{"formula": "gas-phase ion-pair formation e⁻ + Ru(allyl)I(CO)2 → Ru(allyl)I(CO)⁻ + CO⁺ + e⁻", "xc": "r²SCAN-D4//ωB97X-D3(BJ)", "remark": "not checked against measurements", "thermochemical threshold energy at 0 K [eV]": 13.52}
{"formula": "the gas-phase dissociative ionization e⁻ + SiH3(NEt2) → SiH3 + NEt2⁺ (rearranged) + 2 e⁻", "xc": "PBE0-D3(BJ)//ωB97X-D3(BJ)", "remark": "not checked against measurements", "thermochemical threshold energy at 0 K [eV]": 8.71}